Compound	Symmetry	System	Method	Theoretical E_g [eV]
4H-Ge	P63/mmc	(0001) surface, 19.7 Å film, hydrogen-capped	r2SCAN	0.40
Pt6AgAu5	I4mm	-	PBEsol	0.00
Pb5Se4Te	C2/m	-	PBE	0.34
InGaAl2P4	R3m	-	HSE06@PBE	2.07